Computed values

beta-Ga₂O₃, Mg-Al pair (MgGa–AlGa), charge 0, spin 1/2, on the Ga site with 6 O at a mean 2.00 Å and the Ga site with 6 O at a mean 2.00 Å, about C1 symmetry, nucleus: O with 2 Ga at 1.81 to 1.82 Å and 1 Mg at 1.97 Å, 2.88 Å from the atom with the most spin by r2SCAN on HSE06 geometries => quadrupolar coupling constant χ of oxygen-17 4.80 MHz, Voronoi spin population of the atom 0.056 electrons